Formula; Space group; Case; Method; Remark; Result
PdPtBa₂; P2₁/m, monoclinic; (100)-oriented surface, 5.7 Å film; r²SCAN; -; calculated bandgap energy 0.00 eV
Pd₉FeTi₂; P4/mmm, tetragonal; -; r²SCAN; -; "DOS within ~0.4 eV of E_F 0.471 states/eV per atom; degree of spin polarisation around E_F -17.79 %; maximum local spin moment 3.668 μB"
SnVMo₂S₈; P3m1, trigonal; neutral Mo vacancy defect (site 2 of 2), 36-atom cell, from the pure elements; HSE06; doubtful: it includes the strain energy of another functional's geometry; formation enthalpy 6.37 eV
TaWS3Te; Cm; sheet, 1 layer; HSE06+D3(BJ); doubtful: it includes the strain energy of another functional's geometry; ΔE_f -0.72 eV/atom